First-principles data

Calculations on TaCsF3 (Pm-3m) with PBEsol yield an elastic constant C11 of 146.5 GPa, an elastic constant C12 of 54.75 GPa and an elastic constant C44 of -7.75 GPa.
With PBEsol, we obtain for Sc2CaSe4 (I422) (remark: doubtful: the cell is unstable against strain in DFT) an elastic constant C11 of 42.90 GPa, an elastic constant C12 of 21.43 GPa, an elastic constant C13 of 12.98 GPa, an elastic constant C33 of 117.4 GPa and an elastic constant C44 of -17.75 GPa.